Computed values

Compound; Symmetry; Case; Theory; Remark; Result
B-ditantalum pentoxide; -; In replacing Ta, 1 out of 8; GGA-PBEsol; -; "net spin moment of the cell 2 μB; largest spin moment on one atom 0.596 μB"
KLaSiS₄; P2₁; Pb replacing K, 1 out of 4; r²SCAN; -; "net spin moment of the cell 1 μB; largest spin moment on one atom 0.244 μB"
TiMnO₄; P2₁/c; neutral Ti on the Mn site, 36-atom simulation cell; r²SCAN; -; "net spin moment of the cell 3 μB; largest spin moment on one atom 2.563 μB"
LiMnPO₅; P1̄; neutral O vacancy defect (site 4 of 5), 32-atom simulation cell; r²SCAN; -; "net spin moment of the cell 0.000 μB; largest spin moment on one atom 3.234 μB"
caesium tetrachloroferrate(III); Pnma; neutral Li interstitial, 24-atom simulation cell; r²SCAN+rVV10; -; "net spin moment of the cell 19 μB; largest spin moment on one atom 3.883 μB"
Ag2FeGeSe4; Pm; Sb substituting for Ge, 1 in 4; GGA-PBEsol; doubtful: it relaxed to a cell whose proportions differ from the given one's by over 8%; "net spin moment of the cell 0.187 μB; largest spin moment on one atom 3.035 μB"
post-perovskite MgGeO3; Cmcm; Ga substituting for Mg, 1 in 6; GGA-PBEsol; doubtful; "net spin moment of the cell 0.406 μB; largest spin moment on one atom 0.163 μB"
orthorhombic silicon(IV) sulfide; -; Fe replacing Si, 1 out of 16; rVV10; -; "net spin moment of the cell 4 μB; largest spin moment on one atom 2.874 μB"
SnGeSi2O8; P-4; H substituting for O (next to 1 Si), 1 in 16; TASK; -; "net spin moment of the cell 1 μB; largest spin moment on one atom 0.397 μB"
Li₂BaGeO₄; I4̄2m; Ga replacing Ge, 25% Ga doping; GGA-PBEsol; doubtful: the moment doesn't fit the electron count, so bands are partly filled on this k-mesh; "net spin moment of the cell 0.811 μB; largest spin moment on one atom 0.140 μB"
tetragonal perovskite potassium metaniobate; -; Co replacing Nb, 25% Co doping; PBEsol+SOC; -; "net spin moment of the cell 2 μB; largest spin moment on one atom 1.042 μB; largest orbital moment on one atom, in size 0.100 μB"
CdZn5Te6; R3; Ga substituting for Zn (site 3 of 3), 1 in 20; vdW-DF-cx; doubtful; "net spin moment of the cell 0.476 μB; largest spin moment on one atom 0.112 μB"
NiBF₅; C2/c; Cl replacing F (site 1 of 3), 1 out of 20; GGA-PBEsol; not the ground state; "net spin moment of the cell 8 μB; largest spin moment on one atom 1.698 μB"
Sc₃Ga₂Al₃P₈; Cmm2; neutral Sc vacancy defect (site 2 of 2), 32-atom simulation cell; GGA-PBEsol; doubtful: the cell, or its vacuum, may be too small for this result; "net spin moment of the cell 0.332 μB; largest spin moment on one atom 0.049 μB"
MgMnVP₂O₈F₂; P1̄; neutral P vacancy defect, 30-atom simulation cell; r²SCAN; -; net spin moment of the cell 7 μB
beta-Mn₃Al₉Si; -; Zn replacing Al (13-fold site), 1 out of 18; r²SCAN+rVV10; doubtful: the moment doesn't fit the electron count, so bands are partly filled on this k-mesh; "net spin moment of the cell 10.76 μB; largest spin moment on one atom 2.079 μB"